DFT results

compound	space group	theory	formation energy per atom [eV/atom]	experimental value
3R-copper(I) ferrite	-	RPBE	-0.82	formation enthalpy = -127.3 kcal/mol, or -1.38 eV/atom (single crystal, 298 K)
KAg2PS4	I-42m, tetragonal	BEEF-vdW	-0.51	-
tetraiodosilane	Pa-3, cubic	r²SCAN0	-0.49	formation enthalpy = -189.5 kJ/mol (298 K)
lithium azide	C2/m, monoclinic	BEEF-vdW	-0.11	formation enthalpy = 10.8 kJ/mol (298 K)